Computed values

- Ga₃AlP₂As₂ [No. 8], at 1 GPa: HSE06@PBE theoretical energy band gap 1.97 eV